First-principles data

When FeVMoO7 [P-1] is calculated with Boltzmann equation in r²SCAN+U (remark: without scattering by spins), the lattice thermal conductivity anisotropy κ$_{max}$/κ$_{min}$ at room temperature (r2SCAN+U, BTE) is 1.70, the smallest principal value of the lattice thermal conductivity tensor at room temperature from the Boltzmann transport equation with r²SCAN+U is 1.17 W m-1 K-1, the average lattice thermal conductivity at room temperature from the Boltzmann transport equation with r2SCAN+U is 1.54 W m-1 K-1 and the mean phonon thermal conductivity κ$_{ph}$ at room temperature and 20 nm grain size calculated using r2SCAN with a Hubbard U correction is 1.31 W m-1 K-1.
We ran Boltzmann equation in r²SCAN+U on CoCr$_2$O$_4$ spinel (remark: without scattering by spins) and found that its lattice thermal conductivity anisotropy κ$_{max}$/κ$_{min}$ at room temperature (r2SCAN+U, BTE) is 1.00, its smallest principal value of the lattice thermal conductivity tensor at room temperature from the Boltzmann transport equation with r²SCAN+U is 54.06 W m-1 K-1 and its mean phonon thermal conductivity κ$_{ph}$ at room temperature calculated using r2SCAN with a Hubbard U correction is 54.1 W m-1 K-1.
We ran Boltzmann equation in r²SCAN+U on Ca2MnSbO6 [P21/m] (remark: without scattering by spins) and found that its lattice thermal conductivity anisotropy κ$_{max}$/κ$_{min}$ at room temperature (r2SCAN+U, BTE) is 1.50, its smallest principal value of the lattice thermal conductivity tensor at room temperature from the Boltzmann transport equation with r²SCAN+U is 3.71 W m-1 K-1, its average lattice thermal conductivity at room temperature from the Boltzmann transport equation with r2SCAN+U is 4.84 W m-1 K-1 and its mean phonon thermal conductivity κ$_{ph}$ at room temperature and 50 nm grain size calculated using r2SCAN with a Hubbard U correction is 3.1 W m-1 K-1.
We ran Boltzmann equation in r²SCAN+U on farringtonite-type Co$_3$(PO$_4$)$_2$ (remark: without scattering by spins) and found that its lattice thermal conductivity anisotropy κ$_{max}$/κ$_{min}$ at room temperature (r2SCAN+U, BTE) is 1.73, its smallest principal value of the lattice thermal conductivity tensor at room temperature from the Boltzmann transport equation with r²SCAN+U is 2.86 W m-1 K-1 and its mean phonon thermal conductivity κ$_{ph}$ at room temperature calculated using r2SCAN with a Hubbard U correction is 3.79 W m-1 K-1.
We ran Boltzmann equation in r²SCAN+U on KMn$_3$O$_6$ [C2/c, no. 15] (remark: without scattering by spins) and found that its lattice thermal conductivity anisotropy κ$_{max}$/κ$_{min}$ at room temperature (r2SCAN+U, BTE) is 12.12, its smallest principal value of the lattice thermal conductivity tensor at room temperature from the Boltzmann transport equation with r²SCAN+U is 1.25 W m-1 K-1 and its mean phonon thermal conductivity κ$_{ph}$ at room temperature calculated using r2SCAN with a Hubbard U correction is 7.13 W m-1 K-1.
We ran Boltzmann equation in r²SCAN+U on BaCo(PO$_4$)F [P2$_1$2$_1$2$_1$, no. 19] (remark: without scattering by spins) and found that its lattice thermal conductivity anisotropy κ$_{max}$/κ$_{min}$ at room temperature (r2SCAN+U, BTE) is 1.19, its smallest principal value of the lattice thermal conductivity tensor at room temperature from the Boltzmann transport equation with r²SCAN+U is 1.62 W m-1 K-1 and its mean phonon thermal conductivity κ$_{ph}$ at room temperature calculated using r2SCAN with a Hubbard U correction is 1.73 W m-1 K-1.
When PdVO$_3$ [P$\bar{1}$, no. 2] is calculated with Boltzmann equation in r²SCAN+U (remark: without scattering by spins), the lattice thermal conductivity anisotropy κ$_{max}$/κ$_{min}$ at room temperature (r2SCAN+U, BTE) is 1.88, the smallest principal value of the lattice thermal conductivity tensor at room temperature from the Boltzmann transport equation with r²SCAN+U is 6.77 W m-1 K-1 and the average lattice thermal conductivity at room temperature from the Boltzmann transport equation with r2SCAN+U is 10.60 W m-1 K-1.
We ran Boltzmann equation in r²SCAN+U on Ni$_5$O$_8$ [R$\bar{3}$m, no. 166] (remark: without scattering by spins) and found that its lattice thermal conductivity anisotropy κ$_{max}$/κ$_{min}$ at room temperature (r2SCAN+U, BTE) is 3.10, its smallest principal value of the lattice thermal conductivity tensor at room temperature from the Boltzmann transport equation with r²SCAN+U is 12.61 W m-1 K-1 and its mean phonon thermal conductivity κ$_{ph}$ at room temperature calculated using r2SCAN with a Hubbard U correction is 30.25 W m-1 K-1.